monoclinic TiTa2VSi8 (No. 5), neutral tantalum-site vacancy (v_Ta), supercell of 36 atoms by GGA-PBEsol => density of electronic states g(E) within roughly 0.4 eV on either side of the Fermi level 0.421 states/eV per atom
trigonal Ag2Cu5Al5 (No. 156) by OFR2 => density of electronic states g(E) within roughly 0.4 eV on either side of the Fermi level 0.327 states/eV per atom
orthorhombic LiCa4Sc3 (No. 65) by GGA-PBEsol => density of electronic states g(E) within roughly 0.4 eV on either side of the Fermi level 1.796 states/eV per atom, polycrystalline shear modulus in the Voigt-Reuss-Hill approximation 9.81 GPa, Young's modulus E in the Hill approximation 26.15 GPa, maximum zone-centre vibrational frequency of the computational cell 259.6 1/cm, enthalpy of mixing ΔH_mix from the Cmmm end members Ca5Sc3 and Li5Sc3 -3.026 meV per atom, Hill-averaged Poisson ratio 0.333
Ti2TaZn6 (P6/mmm), Mg substituting for Zn, 1 in 18 by r²SCAN => density of electronic states g(E) within roughly 0.4 eV on either side of the Fermi level 0.616 states/eV per atom